Simulation summary

HSE06 gives a complex of a Mg-for-Si substitution and a Mg-for-Si substitution in alpha-quartz silicon dioxide (charge -1, spin 1/2, about C1 symmetry, nucleus: Si with 4 O at 1.60 to 1.61 Å, 6.6 Å from the atom with the most spin) a Voronoi atomic spin population ρ of 0.000 electrons. DLPNO-CCSD(T)/CBS//B3LYP-D4 plus ωB97M-V/SMD solvation predicts that the aqueous reaction C6H5F3Si (SMILES F[Si](F)(F)c1ccccc1) + H2O → SiF3(OH) + C6H6 (SMILES c1ccccc1) (undissociated molecules at 1 mol/L in pure water, no explicit solvent) (remark: checked against only a few measurements) has a reaction free energy at 25 °C of -102.2 kJ mol⁻¹. HSE06 predicts that C on Si's site near the interface of nitrided SiO2 on 4H-SiC(11-20) (2.3 Å into the 4H-SiC from interface 1, at a site bonded to 3 C + 1 N) (remark: one site in one model; one charge is only metastable; this method missed its lab check) has an Et − Ev (-1/-2), 4H-SiC of 3.36 eV, a -1/-2 transition level below the CBM of 4H-SiC of -0.23 eV, a thermodynamic transition level ε(-1/-2) relative to the valence band maximum of amorphous SiO2 of 5.90 eV and an EC − Et (-1/-2, a-SiO2) of 1.58 eV. RPBE//rev-vdW-DF2 predicts that SiBrCl2* on Si-terminated ZrSi2(021) (c < a < b) (remark: the same calculation in rev-vdW-DF2 missed its lab check) has an E_form using HCl, SiH4, HBr and H2 gases as references of -2.36 eV.